DFT results

At the HISS level, AsCa2Mg2PSb2Sr2 in Cm, #8 shows a calculated bandgap energy of 1.62 eV.